DFT results

Calculations on argutite (germania) (+1.8% shear, axes [001] and [100]) with DFT-HSE06 yield a lowest optical phonon at the zone centre (negative if imaginary) of 172.7 cm⁻¹.